Simulation summary

An In atom (bonded to 6 O at 2.10 to 2.49 Å) in indium zinc oxide (amorphous, 5 In per 1 Zn) (quenched structure 3, no defects) was studied in DFT-r2SCAN (remark: such values missed their lab check, which had only other elements; a learned potential made the glass), where its C_Q(¹¹⁵In) equals 322 MHz and its asymmetry ηQ of the quadrupole coupling tensor equals 0.49.

Within LAK on r²SCAN geometries, an In atom (bonded to 6 O; 3.33 Å from the defect) at an O vacancy with one H 2.5 Å away (charge -1; as H on metal; the missing O was bonded to 3 In and 1 Ga; the metals nearest to the vacant site are Ga at 1.6 Å, In at 2.1 Å, In at 2.2 Å, In at 2.4 Å and In at 3.6 Å) in amorphous In-Ga-Zn oxide (In:Ga:Zn = 10:1:1) (remark: such values missed their lab check, which had only other elements; a learned potential made the glass; the structure isn't a minimum in HSE06; metals trap two of the electrons, and in HSE06 such forms are almost never as stable as charge +1) is found to have a C_Q(¹¹⁵In) of -378 MHz.

An In atom (bonded to 6 O at 2.09 to 2.42 Å) in indium zinc oxide (amorphous, 2 In per 1 Zn) (quenched structure 3, no defects) was studied in DFT-r2SCAN (remark: such values missed their lab check, which had only other elements; a learned potential made the glass), where its C_Q(¹¹⁵In) equals -204 MHz and its asymmetry ηQ of the quadrupole coupling tensor equals 0.75.

An In atom (bonded to 6 O at 2.09 to 2.38 Å) in amorphous In-Ga oxide (In:Ga = 2:1) (defect-free, quenched sample 8) was studied in DFT-r2SCAN (remark: such values missed their lab check, which had only other elements; a learned potential made the glass), where its C_Q(¹¹⁵In) equals -205 MHz and its asymmetry ηQ of the quadrupole coupling tensor equals 0.45.

Within LAK on r²SCAN geometries, an In atom (bonded to 6 O; to 5 O without the defect; 3.76 Å from the defect) at interstitial H (charge -1; as a hydroxyl; nearest metals Ga at 2.4 Å, In at 2.8 Å, Zn at 2.9 Å, Zn at 3.0 Å and Ga at 3.6 Å) in amorphous phase of In-Ga-Zn-O with 3:2:1 cation stoichiometry (remark: such values missed their lab check, which had only other elements; a learned potential made the glass; it may ionize in a larger cell; metals trap two of the electrons, and in HSE06 such forms are almost never as stable as charge +1; includes a lasting rearrangement of the glass) is found to have a C_Q(¹¹⁵In) of -174 MHz.

Within DFT-r2SCAN, an In atom (bonded to 5 O; 2.85 Å from the defect) at interstitial H (charge -1; as a hydroxyl; nearest metals In at 2.6 Å, In at 2.6 Å, In at 2.9 Å, In at 3.2 Å and In at 3.5 Å) in indium gallium oxide (amorphous, 3 In per 1 Ga) (remark: such values missed their lab check, which had only other elements; a learned potential made the glass; metals trap two of the electrons, and in HSE06 such forms are almost never as stable as charge +1; the sign means little, as η is near 1) is found to have a C_Q(¹¹⁵In) of 248 MHz and an asymmetry ηQ of the quadrupole coupling tensor of 0.92.